DFT results

adsorbate-free W (110) facet, F atom (in F4W; bonded to W, and to W of the surface; F-W 1.98 Å, F-surface W 2.27 Å; one of 2 alike) of the adsorbed product of the step WF5* → WF4* + F* (earlier: WF6 dissociates at its bond to F), at a coverage of 0.88/nm² by PBEsol ΔSCF on r2SCAN+rVV10 geometries (remark: not checked against measurements; the product may have lower forms) -> F 1s binding energy shift relative to F bonded to W in gas-phase WF₆ (work function of the adsorbate-free surface added) -3.46 eV